Calculated properties

With DFT-PBEsol, we obtain for Sr2Mg2Au (Immm) a density of 4.68 g/cm³ and a states at Fermi level of 0.74 per eV per atom.
With DFT-r2SCAN, we obtain for VRuAs (Pnma) a density of 8.60 g/cm³, an energy above competing phases of 18 meV/atom, a cohesive energy of 5.06 eV/atom and a states at Fermi level of 0.14 per eV per atom.
With DFT-r2SCAN, we obtain for Na5(HPO4)(PO4) (Pm) a density of 2.49 g/cm³ and a cohesive energy of 4.55 eV/atom.
Experiment gives NaNH2 (Fddd) a density of 1.39 g/cm³ (298 K). With DFT-r2SCAN, we obtain for NaNH2 (C2/c) a density of 1.77 g/cm³, an energy above competing phases of 11 meV/atom and a cohesive energy of 3.04 eV/atom.
Calculations on SbIO2F4 (P-1) with r2SCAN+D4 yield a density of 4.59 g/cm³ and an energy above competing phases of -13 meV/atom.
With r2SCAN+rVV10, we obtain for LiCaAs (P4/nmm) a density of 3.29 g/cm³, an energy above competing phases of 19 meV/atom and a cohesive energy of 3.52 eV/atom.
Calculations on Ti4In2ON (P-3m1) with DFT-r2SCAN yield a density of 6.52 g/cm³, an energy above competing phases of 56 meV/atom and a states at Fermi level of 0.60 per eV per atom.
Calculations on CaYRh4 (F-43m) with DFT-PBE yield a density of 8.34 g/cm³, an energy above competing phases of -18 meV/atom, a cohesive energy of 5.42 eV/atom and a states at Fermi level of 0.75 per eV per atom.
With r2SCAN+rVV10, we obtain for CaAlNbO5 (C2/c) a density of 4.00 g/cm³ and a cohesive energy of 6.62 eV/atom.
Calculations on SbCl (P21/m) with r2SCAN+D4 yield a density of 4.08 g/cm³, an energy above competing phases of 135 meV/atom and a states at Fermi level of 0.01 per eV per atom.
Calculations on SiH2I2 (Fmm2) with r2SCAN+rVV10 yield a density of 3.60 g/cm³, an energy above competing phases of -7 meV/atom and a cohesive energy of 2.71 eV/atom.
With r2SCAN+rVV10, we obtain for AgLuS2 (R-3m) a density of 7.08 g/cm³ and a cohesive energy of 4.97 eV/atom.